First-principles data

cubic diamond (carbon), substitutional N dopant adjacent to a substitutional Al dopant, charge -1, spin 1/2, about Cs symmetry, nucleus: C with 4 C at 1.53 to 1.54 Å, 3.73 Å from the atom with the most spin, mean of 2 alike; HSE06 hybrid DFT; isotropic ¹³C hyperfine coupling a 13.9 MHz; axial ¹³C hyperfine coupling b (A∥ = a + 2b) 1.14 MHz; net spin on the atom (in its Voronoi cell) 0.010 electrons; net s spin on the atom (in its PAW sphere) 0.002 electrons; net p spin on the atom (in its PAW sphere) 0.005 electrons
4H-silicon carbide (#186), Sc substitutional on Si adjacent to a Be substitutional on Si, 4H polytype, charge -2, spin 1/2, on the hexagonal site of Si and the quasi-cubic site of Si, about Cs symmetry, nucleus: C with 3 Si at 1.84 Å and 1 Be at 1.87 Å, 2.93 Å from the atom with the most spin, mean of 2 alike; DD-PBE0 on HSE06 geometries; isotropic ¹³C hyperfine coupling a 14.2 MHz; axial ¹³C hyperfine coupling b (A∥ = a + 2b) 3.97 MHz; net spin on the atom (in its Voronoi cell) 0.037 electrons